Calculated properties

Q: What does LDA give for Zn substituting for B in GaBNSb in R3m (1 in 7) (remark: doubtful: it includes the strain energy of another functional's geometry)?
A: The substitutional energy is 1.05 eV.

Task: estimate the PET-OMat-S (machine-learned potential) result for NiCu4 in C2/m.
Answer: isotropic shear modulus μ (Hill approximation) 58.95 GPa, Young's modulus (Voigt–Reuss–Hill average) 157.1 GPa, polycrystalline Poisson's ratio ν (Hill average) 0.332, polycrystalline longitudinal sound velocity 5.104 km s⁻¹, S-wave velocity of the polycrystalline material 2.558 km s⁻¹ and elastic Debye temperature θD 378.1 K

Q: What does PBEsol give for CdO₆PbS₂ in Pm?
A: The average distance between S and its 3 nearest neighbours is 1.549 Å.

Task: estimate the GW (G0W0 from PBE) result for zinc blende CGe in F4̄3m.
Answer: calculated E_gap 2.23 eV

Q: What does PBEsol give for Sr6Ca3La5 in Pm?
A: The average distance between Ca and its 12 nearest neighbours is 3.854 Å and the average distance between La and its 12 nearest neighbours is 3.872 Å.

Q: What does r2SCAN give for a Si-for-P substitution (SiP) in a sheet of MnPTe₃ (1 in 6) (remark: doubtful)?
A: The work function φ is 4.80 eV.

Task: estimate the PET-OMat-S (machine-learned potential) result for B2 CuPd in Pm-3m (remark: doubtful: the cell and its end members may not have kept one structure).
Answer: ΔE_mix vs. Fm3̄m Pd and Fm3̄m Cu -129.3 meV/atom

Task: estimate the PBEsol result for Cu₂Sb₂Sr in P4/nmm.
Answer: mean density of states in a window of roughly ±0.2 eV centred on EF 0.310 states/eV per atom

Q: What does PBEsol give for the CoNiSi₄ (110) surface in I4₁/amd (5.7 Å film)?
A: The calculated E_gap is 0.00 eV.

Task: estimate the vdW-DF-C09 result for the Co₆Pd (100) surface in C2/m (12.6 Å film).
Answer: work function φ 4.42 eV

Q: What does HSE06@PBE give for AlAs₃Ga₃P in Cm?
A: The calculated Eg^dir is 1.743 eV.

Q: What does PBE give for C54 Ge₂Ti?
A: The mean density of states in a window of roughly ±0.2 eV centred on EF is 0.370 states/eV per atom.

Task: estimate the PW91 result for a two-dimensional crystal of SeTeZr.
Answer: work function φ 4.99 eV

Task: estimate the HSE06 result for the Cu₃In₂O₆Sc (010) surface in C2/m (14.8 Å film).
Answer: calculated Eg^dir 1.732 eV

Q: What does PBEsol give for a neutral O vacancy (VO) in rutile O₂Ti in P4₂/mnm (24-atom cell, O-rich)?
A: The formation energy E_f is 4.87 eV.

Task: estimate the LAK result for a sheet of PtZnO2 in P4/nmm (1 layer).
Answer: electron effective mass 0.20 m_0